First-principles data

crystal & space group & system & functional & remark & electron effective mass [m₀] & expt. \\
\hline
8H-zinc sulfide & - & -1.6% isotropic strain within the (0001) plane & r²SCAN & - & 0.20 & unstrained ZnS (phase not stated): electron mass 0.28 m_e (at Γ) \\
tetragonal TiSnPb$_2$O$_6$ & #99 & - & PBE & - & 0.55 & - \\
zinc blende aluminum phosphide & #216 & -0.8% isotropic strain within the (110) plane & PBE & doubtful & 0.34 & - \\
orthorhombic BiY$_3$O$_4$Se$_2$ & #38 & +1% isotropic strain within the (010) plane & revPBE & - & 0.96 & - \\